Crystal, Symmetry, System, Method, Lattice parameter a [Å], b-axis length [Å], Lattice constant c [Å], ρ_calc [g/cc], Mean NN distance [Å], Shortest Hf–neighbor distance in the first coordination shell [Å]
orthorhombic Ti5Hf2N7, "Immm, #71", (001)-plane biaxial strain: -2.4%, DFT-PBEsol, 2.968, 4.209, 21.60, 8.546, 2.097, 2.105